Formula & Symmetry & Method & Remark & B0 [GPa] \\
\hline
sodium copper trifluoride & Pnma, no. 62 & GGA-PBEsol & doubtful: it relaxed to a cell whose proportions differ from the given one's by over 8% & 76 \\
CsSrCl3 & P4/mbm & PBEsol+D3(BJ) & - & 27 \\
SnRh3 & Pm-3m, no. 221 & PET-OMAD-S (machine-learned potential) & - & 220 \\
CoNb3C4 & Pm-3m, no. 221 & PET-OMat-S (machine-learned potential) & - & 283 \\
Rh4MoZr5 & P4/mmm, no. 123 & PET-OMAD-S (machine-learned potential) & - & 160 \\
Ga5PtRh4 & P4/mmm, no. 123 & MACE-MPA-0 (machine-learned potential) & - & 183 \\
Ni5Fe2 & C2/c, no. 15 & MACE-MPA-0 (machine-learned potential) & - & 192 \\
AlW2 & P-3m1, no. 164 & GGA-PBEsol & - & 244 \\
AsSeCl & P3m1, no. 156 & PET-OMAD-S+D3(BJ) (machine-learned potential) & - & 36 \\
Ca3BaGe2 & Pmc21, no. 26 & SevenNet-l3i5 (machine-learned potential) & - & 32 \\
La4AsPTe2 & Pmm2 & HSE03 & - & 64 \\
Ni4Co8WTaTi2 & Fmm2, no. 42 & PET-OMat-S (machine-learned potential) & - & 212 \\